r2SCAN predicts that the (001) surface of NbW3Mo2 [Imma] (9.0 Å film) has a ⟨d_NN⟩ of 2.674 angstrom, a film thickness t from the outermost nuclear positions of 6.810 angstrom and a minimum distance between any two atoms of 2.643 angstrom. r2SCAN predicts that CoCuAl (100) [#11] (film thickness 3.8 Å) has a ⟨d_NN⟩ of 2.423 angstrom, a film thickness t from the outermost nuclear positions of 2.770 angstrom and a minimum distance between any two atoms of 2.348 angstrom. HSE06 gives KNaZnO2 (001) [#15] (film thickness 8.9 Å) a ⟨d_NN⟩ of 2.121 angstrom, a film thickness t from the outermost nuclear positions of 7.309 angstrom and a minimum distance between any two atoms of 1.813 angstrom. HSE06 gives the (010) surface of Zn5S2SeTe2 [Cm] (8.1 Å film) a ⟨d_NN⟩ of 2.377 angstrom, a film thickness t from the outermost nuclear positions of 6.919 angstrom and a minimum distance between any two atoms of 2.271 angstrom.